reaction dmpd* + O* → CH3C(CH)CHC(CH2)CH3* + OH* on Ru(10-15), dmpd: 2,4-dimethylpentadienyl by optB88-vdW//rev-vdW-DF2 (remark: not checked against measurements) => reaction energy relative to isolated adsorbed species, without coadsorbate interactions 0.90 eV
Al3Ti(110) slab with one Mg atom substituted at the Ti site 4.0 Å below its Al-terminated surface by RPBE on rescaled rev-vdW-DF2 geometries (remark: the same calculation in rev-vdW-DF2 missed its lab check on pure metals) => E_f(Mg_Ti) with respect to solid Mg and Ti 1.48 eV
pristine platinum (111) substrate, surface Pt atom (bonded to 9 Pt, and to Mo of the adsorbate; 0.1 Å below the adsorbate-free surface's top heavy atom) beside the adsorbed product of the step Mo(CO)6 → Mo(CO)5* + CO*, at a coverage of 0.94/nm² by r²SCAN+rVV10 (remark: the program warned about the relaxation's electronic state; the product may have lower forms) => smallest bond length d(Pt–Pt) 2.66 Å, maximum Pt–Pt bond length 3.12 Å, Pt–Mo(ads) bond length 2.60 Å
rearranged model of F-containing a-SiO2 with HF adsorbed at an areal density of 5.5 nm⁻², reaction HF(g) → HF(surface, split or whole), 1.45 nm² surface cell by RPBE//r²SCAN+rVV10 (remark: not checked against measurements; a rebuilt layer, which a real surface needn't reach; one patch of a glass that a learned potential made) => mean ΔE_rxn from zero up to this coverage -0.55 eV, mean energy change of the reaction on going from 4.1 nm⁻² to this coverage -0.71 eV
wurtzite Al0.67Sc0.33N doped with 16.7% Ga on the cation sites, (0001) film, εxx = εyy = +1%, single SQS cell (Al24Sc16Ga8N48), lowest unconstrained switching pathway found, 48 f.u. switched by HSE06 on r²SCAN+rVV10 geometries (remark: not checked against measurements) => ferroelectric switching energy barrier 65.3 meV per formula unit
InGaZnO4 in the amorphous phase, In atom (neighbours O at 2.04, 2.06, 2.06 and 2.09 Å; nearest metal In at 2.97 Å; 2.52 Å from the defect) at an O vacancy (charge +2; the missing O was bonded to 2 In and 1 Ga; nearest metals Ga at 2.1 Å, In at 2.5 Å, In at 2.5 Å, Ga at 2.6 Å and Ga at 3.3 Å) by DFT (r2SCAN) (remark: not checked against measurements; a learned potential made the glass; without the cell's charged background, about 0.2 eV higher per unit of positive charge; with the core hole its sign may differ) => initial-state In 1s binding energy relative to the average for indium in the defect-free film 0.31 eV, initial-state In 1s core-level binding energy shift relative to the same atom in the defect-free structure 0.54 eV
Li4Ba3Sb4 (space group #71), r2SCAN-relaxed structure, a < b < c by LAK + Boltzmann transport with a constant relaxation time (remark: the same calculation in r2SCAN missed its lab check on Hall coefficients for a constant mean free path; without dispersion, so weakly bound layers or chains may lie too far apart; its Fermi surface is small, so slight doping could change this greatly; it has a gap, or nearly one, in some functional, so may be no metal; a component's sign depends on the scattering that is assumed; so anisotropic that a polycrystal's value can lie far from the mean; numerically unsure, as it hardly conducts in one direction) => ordinary Hall effect (OHE) coefficient in a weak a-axis magnetic field at 295 K (negative for electrons) 1850 ×10⁻¹⁰ m³/C, ordinary low-field Hall coefficient RH for B ∥ b at 295 K (negative for electrons) 2980 ×10⁻¹⁰ m³/C, ordinary part of the weak-field Hall coefficient at 295 K for H//c (RH < 0 if electron-like) 693 ×10⁻¹⁰ m³/C, ordinary Hall coefficient R0 in the weak-field limit at 295 K, averaged over directions (negative for electron-like carriers) 1840 ×10⁻¹⁰ m³/C
P63mc phase of ZnO incorporating 1.2×10²¹ Ga atoms per cm³ in place of 2.78% of its Zn atoms, without spin-orbit coupling, periodic arrangement of neutral dopant atoms, undoped bulk r2SCAN cell dimensions by DFT (r2SCAN) (remark: the same calculation in HSE06 missed its lab check) => Burstein–Moss shift ΔEBM (undoped host, rigid bands, same electron concentration) 1.353 eV, optical effective mass of the undoped host in the rigid-band approximation at the same electron concentration 0.470 m₀, unscreened intraband plasma energy ħω_p of the dopant-free host with the Fermi level rigidly shifted to the same electron density 1.86 eV
reaction CHC(a) → C2(a) + H(a) on IrSi(011), Si termination, b < a < c axis convention by RPBE//rev-vdW-DF2 (remark: not checked against measurements) => reaction energy relative to isolated adsorbed species, without coadsorbate interactions 0.82 eV
clean (110) surface of molybdenum, reaction MoCp2H2 → C10H11Mo* + H* (by C-H scission; MoCp2H2 = bis(cyclopentadienyl)dihydridomolybdenum) at a full inhibitor layer of (dimethylamino)trimethylsilane (bound by SiMe3(NMe2) → SiC5H14N* + ½ H2; 2.0 per nm²), 1.54 nm² supercell by r²SCAN+rVV10 (remark: the inhibitors move aside, over an unknown barrier) => C–H distance between the reacting atoms in the transition state 1.49 Å, H–Mo distance between the reacting atoms in the transition state 2.06 Å, C–Mo distance between the reacting atoms in the transition state 2.41 Å
BH* + * → B* + H* on Ir(211), with * a surface site by rev-vdW-DF2 (remark: not checked against measurements) => reaction energy relative to isolated adsorbed species, without coadsorbate interactions -0.45 eV
a free-standing (001) film of 6 cation layers cut from tetragonal (P42/nmc) HfO2, indexed on a 3.6 × 3.6 × 5.2 Å cell, with 3 H2O taken up on each face per 25 Å² cell by r²SCAN+rVV10 (remark: not checked against measurements; the film left that phase as it relaxed, and what it became depends on the search; some molecules are loosely bound and turn easily; sensitive to the arrangement of H) => average bond length of 3-fold coordinated O at the surface with the higher vacuum level 2.07 Å, average net Bader charge of O with 3 cation neighbors at the face with the higher E_vac -1.30 e, mean bond distance of OH attached to 1 cation on the side with the higher vacuum level 2.13 Å, mean q_Bader of OH bound to 1 cation (face with higher E_vac) -0.69 e, ⟨d(OH–cation)⟩ for OH shared by 2 cations (higher-vacuum-level surface) 2.12 Å, average partial charge (Bader) on OH attached to 2 cations on the face where the vacuum level is higher -0.67 e
a-Si3N4 with 4.3 NH2/nm² and 4.3 NH/nm², reaction BuNH2 → C4H10N* + H* (by N-H scission, opening one of the surface's Si-N bonds; BuNH2 = butylamine), 1.16 nm² supercell by optB88-vdW//r²SCAN+rVV10 (remark: not checked against measurements; its edge-sharing tetrahedra may be unusually reactive; one patch of a glass that a learned potential made; the slab has a lower form) => ΔE_rxn (separated reactants → adsorbed products) -0.75 eV
bare NiSi (010) substrate (Pnma axes, b < a, c), intact adsorbed HfCl4, at a coverage of 0.89/nm² by r²SCAN on r²SCAN+rVV10 geometries (remark: the thin slab distorts; the surface is metastable, as it has a lower form) => work function Φ of the adsorbate/substrate system 4.89 eV
tantalum hemicarbide (space group #164), H_i center, another low-energy site, H with 6 Ta and 2 C neighbors, 2.17 Å from the nearest ideal Ta lattice position by RPBE on rescaled r²SCAN geometries (remark: not checked against measurements) => energy relative to the most stable r2SCAN site (H with 4 Ta neighbors) excluding zero-point energy 0.10 eV
polar orthorhombic (Pca21) Hf0.75Zr0.25O2 with Sr on 3.12% of the cation sites and compensating vacancies on 1.56% of the O sites, stress-free, one quasi-random Hf23Zr8SrO63 cell by DFT (r2SCAN) (remark: not checked against measurements) => one third of the trace of the optical dielectric tensor 4.74
gaseous SiHClBr2⁻, doublet, anion of: dibromochlorosilane by ωB97X-D3(BJ) => Si partial atomic charge (Hirshfeld) 0.09 e, H partial atomic charge (Hirshfeld) -0.10 e, Cl partial atomic charge (Hirshfeld) -0.24 e, Hirshfeld partial charge on each bromine atom -0.38 e, integrated spin density on the Si atom (Hirshfeld partitioning) 0.52, integrated spin density on the H atom (Hirshfeld partitioning) 0.03
gas-phase dissociative attachment (e + VO(OH)3 → OH + VO(OH)2⁻) by ωB97M-V//ωB97X-D3(BJ) (remark: not checked against measurements; unsure, as CCSD(T) disagrees) => Eth (thermochemical, 0 K) 2.48 eV
(213) twin boundary in WSi2 with the C11b structure by DFT (r2SCAN) (remark: not checked against measurements) => work of separation into two free surfaces 4.24 J m-2
isolated neutral K–Co atom pair, lowest-energy state found, ratio of the interatomic potential to the unscreened nuclear repulsion by scalar-relativistic r²SCAN (remark: not checked against measurements; r2SCAN's free Co atom has a configuration that isn't the lowest in CCSD(T)) => screening function χ at an internuclear separation of 2.4 Å -0.000331
grain-boundary Ti in bcc W, S3 (111)[1-10] symmetric tilt boundary, W-site substitution, d = 2.0 Å from the GB plane, GB area per solute 0.70 nm² by DFT (r2SCAN) (remark: this method missed its lab check) => ΔE_seg (bulk W substitutional reference, negative = exothermic segregation) 0.10 eV
an intermediate of the gas-phase ligand exchange Rh(CH2CHCHCH2)Cp + AlCl3 → Rh(CH2CHCHCH2)Cl + AlCpCl2, singlet, with both the old and the new bonds by ωB97X-D3(BJ) => Al-C bond distance (bond that forms during the reaction) 2.04 Å, Mayer bond order (MBO) of the Al–C bond created during the reaction 0.90
gaseous CuMe2, name: dimethylcopper by binary-encounter-Bethe (BEB) theory on Hartree-Fock orbitals with an ωB97M-V threshold (remark: not checked against measurements; its ionization threshold is unsure; Hartree-Fock's electronic state may differ from DFT's) => total EI cross section (70 eV) 9.27 Å², total EI cross section (100 eV) 9.09 Å², total EI cross section (200 eV) 7.47 Å², total EI cross section (500 eV) 4.64 Å², total EI cross section (1000 eV) 2.92 Å²
the aqueous cleavage of the Si-O bond of SiF3-OSi(OH)2F (a cluster model of SiO2) by acid hydrolysis with H3O⁺, 3 further explicit waters, etchant at 1 mol/L, associative path by PBE0-D3(BJ)/SMD//B3LYP-D4 (remark: this method missed its lab check; in ωB97M-V/SMD it lies below a neighboring minimum, so is no barrier from that side; probably too high, as the hydronium must stay beside the bond) => free energy of the third activated complex (H transfer) relative to the sum of the individual reactant free energies at 25 °C 62.2 kJ/mol
corundum (aluminium oxide), Ca_Al center, N↑ − N↓ equivalent to 2 μB at q = +1 and 1 μB at q = 0 by DD-r²SCAN (remark: such barriers missed their lab check, and real ones can be far lower) => hole capture barrier from Marcus theory (initial charge state 0) 0.00 eV
a free-standing (011) film of 8 cation layers cut from polar orthorhombic (Pca21) ZrO2, polar axis c, at +1.5% biaxial strain, bare, faces named by its polarization as cut by r²SCAN+rVV10 (remark: not checked against measurements; the film left that phase as it relaxed, and what it became depends on the search; the k-mesh can miss a band edge) => IE (positive polar face) 6.29 eV, ionization potential (IP) of the negative polar face 6.29 eV, electron affinity (EA) on the face with positive polarisation charge 2.06 eV, electron affinity (negative polarization face) 2.05 eV, calculated bandgap energy (counting any surface states) 4.23 eV
[MnCl2(H2O)4]⁺ cation in water, six-coordinate octahedral, quintet spin state by ωB97M-V/SMD//B3LYP-D4 with 12 explicit outer waters => total IAO charge on the outer water molecules 0.54 e
pristine rhodium (111) substrate, surface Rh atom (bonded to H and 9 Rh, and to As of the adsorbate; 0.1 Å above the adsorbate-free surface's top heavy atom; one of 3 alike) beside reacted AsH3 (split into As (on Rh) and 3 × H (on Rh)), at a coverage of 1.01/nm² by PBEsol ΔSCF on r²SCAN+rVV10 geometries (remark: its lab check passed, but had no case like this; other products may be lower) => Rh 3d5/2 BE (vs. EF, one-point calibration to experiment) 307.02 eV, Rh 3d5/2 core-level shift with respect to the substrate line -0.20 eV
aqueous In(OH)2(H2O)-AsH2 + HF2⁻ reaction (In–As cleavage, InAs cluster model), 3 additional explicit water molecules, 1 M etchant, pathway in which the metal first binds the incoming group by ωB97M-V/SMD//B3LYP-D4 (remark: this method missed its lab check; includes the metal's uptake of water; the metal may hold too few waters) => G(INT3) − G(separated reactants) at 25 °C with the bond intact and a new non-water group bound to the metal 12.9 kJ/mol, G(TS4) − G(separated reactants) for In-As cleavage at 25 °C 22.2 kJ/mol, product-complex free energy at 25 °C, referenced to the free reactants 11.8 kJ/mol
molybdenum disilicide (space group #139), unsupported 0.78-nm-thick nanosheet with (001) faces, made, 6 atomic layers, Si termination top and bottom, bulk-truncated d12(Si–Mo) = 1.29 Å, ordered N adatoms (9.7 nm⁻²) on the top face only by DFT (r2SCAN) => relaxed interlayer distance between layers 1 and 2 from the top 1.315 Å, relaxed interlayer distance between layers 2 and 3 from the top 1.287 Å, relaxed interlayer distance between layers 3 and 4 from the top 1.290 Å
gaseous RuCl(OH)⁺, quartet, cation of: chloro(hydroxo)ruthenium by r²SCAN-D4//ωB97X-D3(BJ) => E(sextet) − E(quartet) 0.23 eV
Si(100)-(2×1):H (one H on each dimer atom) with 0.8 H per nm² replaced by Br, reaction H(surface) + HBr(g) → Br(surface) + H2(g), 1.18 nm² surface cell by RPBE//r²SCAN+rVV10 (remark: r2SCAN+rVV10 missed its lab check on metals) => mean ΔE_rxn from zero up to this coverage -0.69 eV